compound & space group & system & theory & remark & result \\
\hline
addition reaction CrO$_2$Cl$_2$ + N$_2$H$_4$ → CrO(NH$_2$NH)(OH)Cl$_2$ in the gas phase & - & - & PBE0-D3(BJ) on a saddle from the learned potential OrbMol-v2 & not checked against measurements; DFT didn't confirm this saddle & relative electronic energy ΔE of the singlet TS (separated reactants as zero) 30.9 kJ mol⁻¹ \\
Mo & Im-3m & interstitial-substitutional N-S pair (S on the Mo site), pair at 3.66 Å in a cell of 108 lattice sites, no bridging host atoms, 4 Mo in the first shell of N & RPBE on rescaled r2SCAN geometries & not checked against measurements; the interaction reaches far, so further shells and periodic images may matter & binding energy (positive for attraction) 0.253 eV \\
O migration along the fcc Ir Σ11 (113)[1-10] symmetric tilt GB & - & - & r²SCAN & this method missed its lab check & E$_m$ of interstitial O along [1-10] 1.46 eV; E$_m$ of interstitial O along [33-2] 1.95 eV \\
(110) surface of tungsten with a 2×1 superstructure of oxygen in threefold hollows at half-monolayer coverage & - & surface O atom (bonded to 3 W, and to Hf of the adsorbate; 0.1 Å above the adsorbate-free surface's top heavy atom; one of 2 alike) beside reacted HfCl4 (split into Cl3Hf (on O and W) and Cl (on W)), adsorption density 0.88 nm⁻² & r2SCAN on r2SCAN+rVV10 geometries & other products may be lower & net Bader charge of the oxygen atom in the ground state -1.24 e; final-state Bader charge of O, including the core-hole charge -0.82 e; range (max − min) of O 1s shifts over like atoms in the initial-state approximation 0.26 eV \\
ordered Hf$_{0.5}$Zr$_{0.5}$O$_2$ & Pc & Hf monovacancy paired with Ta incorporated on the Hf sublattice (VHf–TaHf), polar orthorhombic phase, Hf and Zr in alternate (001) planes, charge -1, atom: O with 1 O at 1.48 Å and 1 Zr at 2.14 Å, 1.7 Å from the defect & HSE06 ΔSCF on r2SCAN geometries & such values missed their lab check & O 1s BE shift referenced to the same crystallographic site in the pristine host 1.30 eV; O 1s XPS chemical shift vs. the mean of all oxygen sites in the defect-free crystal 1.06 eV \\
hydroxylated α-cristobalite SiO$_2$(101) (single silanols, 4.9 OH/nm²) & - & band of the rock of CH3 bonded to Si (the lower in wavenumber of 2 such; one mode per cell) at the reacting site after the step O-H* + SiMe3(NEt2) → O-SiMe2(NEt2)* + CH4, simulation cell of 1.6 nm² & GGA-PBEsol & such values missed their lab check in r2SCAN+rVV10; the product may have lower forms & harmonic frequency 714 1/cm \\
Ta & Im-3m & substitutional Pd (PdTa) & PBEsol on r2SCAN geometries & not checked against measurements & Pd defect formation energy (reference: elemental bulk Pd) -0.76 eV \\
amorphous In-Zn mixed oxide with a molar In-to-Zn ratio of 2:1 & - & O atom (bonded to 3 In and 1 Zn; 3.32 Å from the defect) at an O vacancy (charge +2; the missing O was bonded to 2 In and 1 Zn; nearest metals In at 2.4 Å, Zn at 2.6 Å, In at 2.8 Å, In at 3.0 Å and In at 3.1 Å) & r²SCAN & such values missed their lab check; a learned potential made the glass; the sign means little, as η is near 1 & NQCC C_Q for ¹⁷O -2.38 MHz; quadrupolar asymmetry 0.93 \\